Formula, Symmetry, System, Functional, Result
m-hafnium oxide, -, "Si-O pair (Si_Hf–O_i), q = +1, S = 1/2, approximately C1 symmetry", DD-PBE0 on HSE06 geometries, total spin-up minus spin-down population of the Hf atoms 0.00 electrons; total spin-up minus spin-down population of the O atoms 1.01 electrons; total spin-up minus spin-down population of the Si atoms -0.01 electrons
hafnium silicate, #141, "N-vacancy pair (N_O–V_O), q = +2, S = 1/2, approximate Cs symmetry", DD-PBE0 on HSE06 geometries, total spin-up minus spin-down population of the Hf atoms -0.02 electrons; total spin-up minus spin-down population of the N atoms 0.87 electrons; total spin-up minus spin-down population of the O atoms 0.13 electrons; total spin-up minus spin-down population of the Si atoms 0.01 electrons
HfZrO4, Pc, "vacancy of Hf next to a vacancy of O, polar orthorhombic phase, Hf and Zr in alternate (001) planes, charge -3, spin 1/2, on the O site with 2 Hf and 1 Zr at a mean 2.11 Å, about C1 symmetry", HSE06, total spin-up minus spin-down population of the Hf atoms 0.21 electrons; total spin-up minus spin-down population of the O atoms 0.34 electrons; total spin-up minus spin-down population of the Zr atoms 0.44 electrons